Calculated properties

Calculations on orthorhombic Hf2 O8 Si1 Sn1 in Cmmm with GGA-PBEsol yield a harmonic mean of the directional hole effective masses of 1.806 m0, an isotropic shear modulus μ (Hill approximation) of 115.3 GPa, a Hill Young's modulus E_H of 296.2 GPa, a Poisson's ratio (Hill) of 0.285 and a v_L (polycrystal) of 6.987 km/s. Calculations on tetragonal In2 Mg1 S4 in I4̄2m with DFT-LDA yield a harmonic mean of the directional hole effective masses of 0.401 m0. With GGA-PBEsol, we obtain for trigonal Ba1 Bi1 H1 Mg1 in P3m1 a harmonic mean of the directional hole effective masses of 0.381 m0, an isotropic shear modulus μ (Hill approximation) of 23.69 GPa, a Hill Young's modulus E_H of 57.42 GPa, an elastic modulus C11 of 83.52 GPa and an elastic modulus C12 of 27.44 GPa. With PBEsol+U, we obtain for cubic F6 Ti1 Zn1 in Fm3̄m (remark: doubtful) a harmonic mean of the directional hole effective masses of 1.198 m0. With r2SCAN meta-GGA, we obtain for rhombohedral Al2 Ga2 In3 P7 in R3m a harmonic mean of the directional hole effective masses of 0.274 m0. With BEEF-vdW, we obtain for Na2Li2Cl3Br in P4/mmm a harmonic mean of the directional hole effective masses of 1.326 m0, an isotropic shear modulus μ (Hill approximation) of 16.80 GPa, a Hill Young's modulus E_H of 41.35 GPa, a highest zone-center phonon frequency of the computed cell of 250.0 cm-1, a Poisson's ratio (Hill) of 0.231 and a v_L (polycrystal) of 4.491 km/s. With rVV10, we obtain for orthorhombic Br4 Cl3 I1 in Imm2 (remark: doubtful) a harmonic mean of the directional hole effective masses of 1.625 m0. With GGA-PBEsol, we obtain for MgCd4Te5 in R3m a harmonic mean of the directional hole effective masses of 0.194 m0, an isotropic shear modulus μ (Hill approximation) of 13.57 GPa, a Hill Young's modulus E_H of 36.59 GPa, an elastic modulus C11 of 62.38 GPa and an elastic modulus C12 of 31.36 GPa. With r2SCAN meta-GGA, we obtain for cubic K1 Rb1 Se1 in F4̄3m (remark: doubtful) a harmonic mean of the directional hole effective masses of 2.849 m0. Calculations on AgAlSiO4 in I-4 with GGA-PBEsol (remark: doubtful) yield a harmonic mean of the directional hole effective masses of 2.811 m0. Calculations on trigonal N2 Si1 Zn1 in P3m1 with mTASK yield a harmonic mean of the directional hole effective masses of 0.770 m0. Calculations on cubic Rh1 Te1 Y1 in F4̄3m with GGA-PBEsol yield a harmonic mean of the directional hole effective masses of 0.148 m0, an isotropic shear modulus μ (Hill approximation) of 50.46 GPa, a Hill Young's modulus E_H of 131.2 GPa, an elastic modulus C11 of 182.7 GPa and an elastic modulus C12 of 73.31 GPa. Calculations on cubic H6 Ir1 Pb1 Rb1 in F4̄3m with GGA-PBEsol (remark: doubtful) yield a harmonic mean of the directional hole effective masses of 1.149 m0. With PBEsol+D3(BJ), we obtain for tetragonal Br1 Ca2 H2 I1 in P4mm (remark: doubtful: it relaxed to a cell whose proportions differ from the given one's by over 8%) a harmonic mean of the directional hole effective masses of 0.648 m0, an isotropic shear modulus μ (Hill approximation) of 27.46 GPa, a Hill Young's modulus E_H of 67.25 GPa, an elastic modulus C11 of 95.10 GPa and an elastic modulus C12 of 22.08 GPa. Calculations on monoclinic Br1 Cl1 Ge1 H2 O2 Sr1 in Cm with r2SCAN meta-GGA (remark: doubtful) yield a harmonic mean of the directional hole effective masses of 2.368 m0. Calculations on Cd6S3Se2Te in P3m1 with r2SCAN meta-GGA yield a harmonic mean of the directional hole effective masses of 0.310 m0.